{"formula": "Lu2C2Te", "sg": "C2/m", "xc": "DFT (r2SCAN)", "density [g/cm³]": 9.03, "cohesive energy [eV/atom]": 6.06, "states at Fermi level [per eV per atom]": 0.318}
{"formula": "SrIrIn", "sg": "Pnma", "case": "no spin", "xc": "DFT (r2SCAN)", "bulk modulus [GPa]": 79}
{"formula": "Rb2LiAlF6", "sg": "Fm-3m, cubic", "xc": "PBE0", "formation energy [eV per atom]": -3.31}
{"formula": "Si3O4Br2Cl2", "sg": "P1, triclinic", "case": "spin-restricted", "xc": "DFT (r2SCAN)", "formation energy [eV per atom]": -2.17}
{"formula": "NaZnZr2F11", "sg": "C2/m, monoclinic", "xc": "DFT-PBE", "formation energy [eV per atom]": -3.35}
{"formula": "DyPt2In", "sg": "P63/mmc", "xc": "DFT-PBE", "formation energy [eV per atom]": -0.96}
{"formula": "RuSeS", "sg": "Pca21", "xc": "DFT (r2SCAN)", "shear modulus [GPa]": 115, "Young's modulus [GPa]": 280}
{"formula": "Cs2NiAuO4", "sg": "P-1, triclinic", "case": "transition: Curie", "xc": "r²SCAN+U fit to orders", "Curie-Weiss temperature by the fit to orders [K]": 13}
{"formula": "TlInP2Se6", "sg": "P-1", "xc": "hybrid DFT (HSE06)", "computed band gap [eV]": 2.18}
{"formula": "MnOs2O6", "sg": "C2/m, monoclinic", "xc": "r²SCAN+U", "density [g/cm³]": 8.92}
{"formula": "W2Cl7", "sg": "P4_2/mmc, tetragonal", "xc": "r²SCAN+U+rVV10", "density [g/cm³]": 4.17}
{"formula": "K2P2S6", "sg": "Immm, orthorhombic", "xc": "r²SCAN+rVV10", "shear modulus [GPa]": 7, "Young's modulus [GPa]": 19}